Computed values

Compound	Symmetry	Case	Functional	Remark	Result
TaW5	Cmmm	P = 6 GPa	r2SCAN	-	lowest q = 0 optical phonon frequency ν_opt (minus sign if imaginary) 155.2 cm-1
I2K2LiORb	I4mm	-	rSCAN	-	effective mass of electrons 0.39 mₑ
AgCdCuGeSSe3	P1	-	r2SCAN+rVV10	-	E_mix (ref. AgCuCdGeSe4 and AgCuCdGeS4, both I-4) 1.565 meV/atom
AgSn2	R-3m	-	HSE06	-	volume per atom 25.7 Å^3/atom
AsCuMg	P6_3mc	-	PET-MAD-S 1.6 (machine-learned potential)	-	bulk elastic modulus 62 GPa
NaLa2TlTe4	P2/m	-	HSE06	without LO-TO splitting	ω_max(Γ) 147 cm-1
Sr3PbO4	Amm2	+1.5% biaxial strain in the (100) plane	r2SCAN	without LO-TO splitting	ω_max(Γ) 299 cm-1
Pb4S2SeTe	Cmmm	-	r2SCAN	doubtful	effective mass of electrons 0.18 mₑ